At the HSE06 level, CsO3Br (R3m) shows a formation energy of -0.59 eV atom⁻¹. Experimentally, it has a formation enthalpy of -0.7763 eV/atom (single crystal, 298 K). According to HSE12s, the (10-10) surface of YCoGa (P-62m) (11.9 Å film) has a work function of 3.01 eV. At the r2SCAN level, a neutral Al vacancy (site 1 of 5) in Al5As2Sb3 (R3m) (40-atom cell) (remark: doubtful: the moment doesn't fit the electron count, so bands are partly filled on this k-mesh) shows a net spin magnetic moment per cell of 1.219 μB and a largest on-site spin moment of 0.297 μB. At the PBEsol level, V_Ga^{×} (9-fold site) in BaGa4Mg6 (P-6m2) (33-atom cell, from the pure elements) shows a formation enthalpy of 1.39 eV.